Simulation summary

According to RPBE, off-center substitutional O at the Ru site in hexagonal ruthenium metal (No. 194) (remark: not checked against measurements) has a relative formation energy of O (most stable site = 0) of 0.19 eV.